PBEsol on HSE06 geometries gives a silicon–carbon divacancy in 4H-carborundum in P63mc (4H polytype, charge -1, spin 1/2, on the quasi-cubic site of C and the quasi-cubic site of Si, about Cs symmetry, nucleus: C with 3 Si at 1.78 to 1.81 Å, 3.31 Å from the atom with the most spin, mean of 2 alike) (remark: a mean over unlike nuclei or directions) a ¹³C Fermi contact term a of 24.1 MHz, a ¹³C anisotropic hyperfine parameter b (A∥ = a + 2b) of 10.6 MHz and an atomic spin population (Voronoi partitioning) of 0.122 electrons.